Q: What does r²SCAN give for TiNi₅ (space group Cmmm) ((001) biaxial strain, ε = +0.75%)?
A: The distance from Ti to its farthest first-shell neighbor is 2.530 angstrom and the out-of-plane strain normal to (001) is -0.927 %.

Task: estimate the GGA-PBEsol result for PtPd₂NiGe₄ (space group Pm) (uniaxial ε_[001] = +4.5%, ε⊥ = 0).
Answer: N(E) within ~0.2 eV of EF 0.334 states/eV per atom, energy difference ΔE with respect to the unstrained lattice 16.94 meV per atom and tension-positive uniaxial stress 7.981 GPa